Calculated properties

rev-vdW-DF2 gives GaAlSeS (space group P3m1) a volume per atom of 23.4 Å^3/atom.

WC predicts that LaRuIrAsSi (space group P4mm) (1 + 1 superlattice) has a formation energy from the elements of -0.86 eV/atom.

MS-PBEl predicts that TaCu2Pd (space group Pmmn) (remark: doubtful: it includes the strain energy of another functional's geometry) has a formation energy from the elements of -0.13 eV/atom.

evGW0@r2SCAN predicts that tetragonal BaO2 (space group I4/mmm) has a calculated electronic band gap of 4.16 eV.

MACE-MPA-0 (machine-learned potential) gives LaNbVSi2C (space group P4/mmm) (1 + 1 superlattice) a formation energy from the elements of -0.64 eV/atom.

HSE06 predicts that PdPbSe (space group Pca2_1) (remark: doubtful: it includes the strain energy of another functional's geometry) has a formation energy from the elements of -0.45 eV/atom.

SCAN predicts that SrSb2 (space group P21/m) has a DOS within ~0.4 eV of E_F of 0.237 states/eV per atom.

HSE06 predicts that TiZnMg2 (space group P4/mmm) has a volume per atom of 18.0 Å^3/atom.